Calculated properties

Compound & Space group & System & Theory & Remark & Result \\
\hline
Pb$_{6}$SeTe$_{5}$ & No. 164 & +1% uniaxial strain along [11-20] & GFN1-xTB (tight binding) & - & volume 29.5 Å³/atom \\
Cs2FeAsI & Ima2 & - & DFT (LDA) & - & density 5.052 g/cm³; mean distance to the nearest neighbour 2.814 Å; lattice constant a 6.142 Å; lattice constant b 14.22 Å; lattice constant c 7.882 Å; mean distance from the Fe site to its 2 nearest neighbours 2.279 Å \\
In$_{3}$Au & No. 225 & - & PET-OMat-S (machine-learned potential) & - & elastic constant C11 50.30 GPa; elastic constant C12 52.55 GPa; elastic constant C44 -12.62 GPa \\
AgNiAu2 & Pmm2 & at 16 GPa & DFT (r2SCAN) & doubtful: two programs disagree under PBEsol & mean distance to the nearest neighbour 2.709 Å \\
InGa$_{2}$Sb$_{2}$As & No. 44 & - & DFT-PBEsol & doubtful & shear modulus (Hill average) 28.40 GPa; Young's modulus (Hill average) 72.31 GPa; Poisson's ratio (Hill average) 0.273; Vickers hardness (empirical estimate) 4.289 GPa; longitudinal speed of sound in a polycrystal 4.036 km/s; transverse speed of sound in a polycrystal 2.256 km/s \\
KGe$_{3}$P$_{3}$ & No. 26 & +1.2% biaxial strain in the (001) plane & DFT (LDA) & - & energy relative to the unstrained cell 1.496 meV/atom; mean in-plane stress, positive in tension 0.886 GPa \\
ordered Cd$_{0.2}$Zn$_{0.8}$Se & No. 119 & +0.75% shear strain between [110] and [001] & Stillinger-Weber (force field) & - & energy relative to the unstrained cell 0.128 meV/atom; shear stress 0.225 GPa \\
AuAlBr$_{4}$ & No. 65 & - & PBE+D3(BJ) & doubtful: the gap is so narrow that the bands may be crossed or inverted & calculated band gap 0.13 eV \\
Bi$_{2}$Ga$_{2}$As$_{3}$Br$_{3}$ & - & 2D form, on the lattice of Bi2In2As3Br3 & HSE06@PBE & - & calculated band gap 1.09 eV \\
Ti$_{3}$Co$_{3}$Ge$_{2}$Si & No. 174 & +1% biaxial strain in the (0001) plane & DFT-PBEsol & - & lattice constant a 6.093 Å; lattice constant c 3.688 Å; density 6.914 g/cm³; mean distance to the nearest neighbour 2.406 Å; shortest distance from Ti to its first shell of neighbours 2.558 Å; longest distance from Ti to its first shell of neighbours 2.686 Å \\
Li$_{2}$MgPb & No. 194 & - & DFT-PBEsol & - & lattice constant a 4.860 Å; lattice constant c 8.642 Å; density 4.610 g/cm³; mean distance to the nearest neighbour 2.836 Å; shortest distance from Pb to its first shell of neighbours 2.806 Å; longest distance from Pb to its first shell of neighbours 3.161 Å \\
Li4CaCdSi2 & R-3m & - & r2SCAN+rVV10 & - & density of states within about 0.2 eV of the Fermi level 0.182 states/eV per atom \\
Si$_{6}$C$_{5}$ & No. 12 & - & MACE-MPA-0 (machine-learned potential) & - & bulk modulus 141 GPa \\
In3Te4 & R-3m & +2.4% biaxial strain in the (0001) plane, other dimensions held & PBE+D3(BJ) & - & mean distance to the nearest neighbour 2.983 Å; shortest distance from In to its first shell of neighbours 2.917 Å; longest distance from In to its first shell of neighbours 3.242 Å \\
In5GaSb6 & Pm & +2.4% uniaxial strain along [010] & DFT-PBEsol & - & uniaxial stress, positive in tension 1.300 GPa \\
YLuO$_{3}$ & No. 156 & - & DFT-PBEsol & doubtful & hole mass (harmonic mean over directions) 0.800 m_e \\